- atomic H adsorbed on Al-terminated Al3Ta(110) precovered with 17.2 Al per nm², 1.4 nm² cell: r2SCAN+rVV10//rev-vdW-DF2 (remark: the same calculation in rev-vdW-DF2 missed its lab check on clean surfaces) formation energy (against H2(g)) -0.08 eV, change in adsorption energy from the clean surface (positive if weaker) -0.13 eV
- RhCl(CO) adsorbed on O-precovered Rh(211) with 15.0 O atoms per nm², surface cell area 1.07 nm²: RPBE//rev-vdW-DF2 (remark: the same calculation in rev-vdW-DF2 missed its lab check on clean surfaces; the surface itself rearranges; the layer rearranges into a higher form than its reference, and a lower one may exist; the search may have missed a lower arrangement of the layer) formation energy (against Rh(s), CH4(g), H2O(g), HCl(g) and H2(g)) 1.91 eV